Calculated properties

Crystal & Space group & System & Functional & Remark & Result \\
\hline
Mg substituting for Al at the Σ5 (210)[001] symmetric tilt grain boundary in L12 Al3Sc & - & 0.89 solute atoms per nm² & RPBE & not checked against measurements & segregation energy at the most favourable site relative to the corresponding bulk Al$_3$Sc site, negative if bound -0.16 eV \\
splitting of chemisorbed HCN into adsorbed CN and a hydrogen adatom on Si-terminated CoSi$_2$(111) & - & - & harmonic transition-state theory on rev-vdW-DF2 & this method missed its lab check on barriers & lg(k$_{fwd}$/s⁻¹) at 200 °C 2.0; lg(k$_{fwd}$/s⁻¹) at 300 °C 4.0; lg(k$_{fwd}$/s⁻¹) at 400 °C 5.4; log10 of the reverse rate constant in s⁻¹ at 300 °C, per site at unit coverages 5.2; log10 of the reactive sticking probability at 300 °C -1.7 \\
reaction BH$_3$* + Cl* → BH$_2$* + HCl* on Mo(110) precovered with 5.3 Cl per nm² & - & 1.12 nm² cell & optB88-vdW//rev-vdW-DF2 & the same calculation in rev-vdW-DF2 missed its lab check on clean surfaces' barriers; the layer rearranges into a higher form than its reference, and a lower one may exist & activation barrier from reactants adsorbed at infinite separation 2.11 eV \\
amorphous In-Ga-Zn oxide (In:Ga:Zn = 2:2:1) & - & Ga atom (bonded to 4 O at 1.83 to 1.94 Å), defect-free, quenched sample 7 & r2SCAN & such values missed their lab check; a learned potential made the glass & ⁷¹Ga C_Q 20.0 MHz; EFG tensor asymmetry 0.52 \\
monoclinic HfO2 & P21/c & Cu on Hf's site, charge 0, spin 1/2, about C1 symmetry, nucleus: O with 3 Hf at 2.07 to 2.15 Å, 2.66 Å from the atom with the most spin & r2SCAN on HSE06 geometries & a lower, rearranged state exists & ¹⁷O quadrupolar coupling constant C$_Q$ 1.02 MHz; Voronoi spin population of the atom 0.033 electrons \\
Cr on W's site beside O on Se's site in free-standing monolayer 2H-WSe2 & - & - & HSE06 & a hybrid suits the metal reservoir poorly; not checked against measurements & formation energy when neutral (from bcc Cr, O2 gas, bcc W and solid Se) -0.15 eV \\
bulk solid CuI & F-43m & etch reaction CuI(s) + 2 CO(g) → CuI(CO)2(g) & HSE06-D3(BJ)//r2SCAN+rVV10 & only r2SCAN+rVV10 has a lab check's verdict & energy of the overall reaction per atom removed 0.70 eV \\
S-substitutional In in freestanding ML 2H-MoS$_2$ & - & - & HSE06 & - & q at E$_F$ = E$_{VBM}$ + E$_g$/2 0.00 e; most positive stable charge state 1 e; most negative stable charge state -1 e \\
InGaZnO$_4$ in the amorphous state & - & O atom (bonded to 2 In, 1 Ga and 1 Zn; to 2 In and 2 Ga without the defect; 3.10 Å from the defect) at an O vacancy (charge 0; the missing O was bonded to 1 In and 2 Ga; nearest metals Ga at 1.6 Å, Ga at 1.8 Å, In at 2.3 Å, Zn at 2.9 Å and Zn at 3.0 Å) & HSE06 on r2SCAN geometries & such values missed their lab check; a learned potential made the glass & ¹⁷O C_Q -3.33 MHz \\
beta-trisilicon tetranitride & - & substitutional B on the Si site neighboring substitutional B on the Si site (B$_\text{Si}$–B$_\text{Si}$), in its lowest form at each charge & r2SCAN & the pair may not be bound; its two charges lie on unlike sites or axes; not checked against measurements & charge-state transition level (-/2-) referenced to the VBM 1.37 eV; pressure derivative of the (-1/-2) level position above the valence-band maximum 0 meV/GPa; rate of change with pressure of E$_C$ − E$_T$ for the (-1/-2) level 15 meV/GPa \\
a free-standing (210) film of 6 cation layers cut from brookite (Pbca) TiO2 & - & indexed on a 9.2 × 5.4 × 5.1 Å cell, bare & r2SCAN+rVV10 & not checked against measurements & mean surface M–(μ_2-O) bond distance 1.83 Å; average Bader charge of 2-fold coordinated surface O -1.03 e; mean surface M–(μ_3-O) bond distance 1.95 Å; average Bader charge of 3-fold coordinated surface O -1.19 e \\
interstitial Cl in amorphous In-Ga-Zn oxide (In:Ga:Zn = 3:1:1) & - & charge -1, as a chloride ion, with Cl bonded to In at 2.60 Å, In at 2.76 Å, In at 2.80 Å, In at 2.91 Å & r2SCAN & a learned potential made the glass & highest harmonic frequency from a partial Hessian of the defect atoms only 267 cm⁻¹; AIM charge q(Cl) of that atom -0.69 e \\